DFT results

PET-OMat-S (machine-learned potential) run on Zn3BeS4 in P-43m finished: frequency of the lowest Γ-point optical mode (negative values denote imaginary frequencies) = 94.08 cm⁻¹
r²SCAN+SOC run on SnAlZn4La6 in I4/mmm finished: atomic volume = 27.4 Å³ per atom
HSE run on CoRh3 in Pm-3m finished: magnetic moment = 1.04 Bohr magnetons per atom
HSE run on GaVF6 in R-3, +0.75% isotropic strain within the (0001) plane (remark: without LO-TO splitting) finished: highest phonon wavenumber at q = 0 (without LO–TO splitting) = 669 cm⁻¹